First-principles data

We ran r2SCAN+rVV10 on initially bare NiAl(110), after adsorbing 4.3 N per nm² (0.92 nm² cell) (remark: a rebuilt layer, which a real surface needn't reach; this method missed its lab check on level shifts) and found that its work function change relative to the unmodified surface is -0.41 eV.

We ran r2SCAN+rVV10 on initially bare Pt(111), after adsorbing 5.0 Br per nm² (0.80 nm² cell) (remark: r2SCAN+rVV10's magnetism here may be an artefact; this method missed its lab check on level shifts) and found that its work function change relative to the unmodified surface is -0.79 eV.